Calculated properties

formula, space group, system, functional, result
wurtzite GaN, P63mc, O on N's site next to a vacancy of Ga, DFT-r2SCAN, "lowest calculated energy vs. the NN pair (charge -2, separation 3.23 Å) 1.26 eV; lowest calculated energy vs. the NN pair (charge -2, separation 3.73 Å) 1.35 eV; lowest calculated energy vs. the NN pair (charge -2, separation 3.74 Å) 1.36 eV; lowest calculated energy vs. the NN pair (charge -2, separation 4.54 Å) 1.38 eV"
monoclinic ZrO2, P21/c, Sc on Zr's site next to a vacancy of O, DFT-r2SCAN, "lowest calculated energy vs. the NN pair (charge +1, separation 3.61 Å) 0.46 eV; lowest calculated energy vs. the NN pair (charge +1, separation 3.75 Å) 0.51 eV; lowest calculated energy vs. the NN pair (charge +1, separation 3.96 Å) 0.47 eV; lowest calculated energy vs. the NN pair (charge +1, separation 4.31 Å) 0.47 eV; lowest calculated energy vs. the NN pair (charge +1, separation 4.57 Å) 0.47 eV; lowest calculated energy vs. the NN pair (charge +1, separation 4.81 Å) 0.49 eV"
baddeleyite-type HfO₂, -, Lu_Hf–Ti_Hf center, DFT-r2SCAN, "lowest calculated energy vs. the NN pair (charge -1, separation 4.54 Å) 0.13 eV"
4H-SiC, P63mc, "Ge on Si's site next to vanadium (V, which isn't a vacancy) on Si's site", DFT-r2SCAN, "lowest calculated energy vs. the NN pair (charge +1, separation 4.36 Å) 0.01 eV"
w-AlN, -, Sc_Al–Y_Al center, DFT-r2SCAN, "lowest calculated energy vs. the NN pair (charge 0, separation 4.37 Å) -0.03 eV"